## Ba$_{2}$NiLi intermetallic (space group R3m)
r²SCAN results
density of states within about 0.2 eV of the Fermi level: 0.994 states/eV per atom
mean Fermi velocity: 2.657 10⁵ m/s

## NiPt$_{2}$Au$_{9}$ intermetallic (space group C2/m), +1.5% isotropic strain within the (001) plane
EAM (force field) results
energy relative to the unstrained cell: 4.474 meV/atom
mean in-plane stress, positive in tension: 2.811 GPa

## KMg$_{4}$Sb$_{3}$ (potassium magnesium antimonide) (space group P4/mmm)
GGA-PBEsol results
mean electron mass: 0.38 electron masses

## BeCd$_{3}$S$_{3}$Te (space group R3m)
GGA-PBEsol results
lowest optical phonon at the zone centre (negative if imaginary): 44.75 cm⁻¹

## Ni$_{4}$TeS$_{3}$ (space group Pm), at the lattice parameters of Be$_{4}$TeS$_{3}$
r2SCAN+rVV10 results
lowest optical phonon at the zone centre (negative if imaginary): 73.63 cm⁻¹

## Pb$_{4}$GeSn$_{3}$ (space group Amm2)
r²SCAN results
lowest optical phonon at the zone centre (negative if imaginary): 17.40 cm⁻¹

## SrCdWMoO8 (space group I-4)
GGA-PBEsol results
lowest optical phonon at the zone centre (negative if imaginary): 78.40 cm⁻¹
mean electronic relative permittivity: 4.288
long-wavelength refractive index (mean over directions): 2.071
birefringence (extraordinary less ordinary index): -0.003

## CsRb$_{4}$Cl$_{5}$ (cesium rubidium chloride) (space group Immm)
GGA-PBEsol results
volume: 36.3 Å³ per atom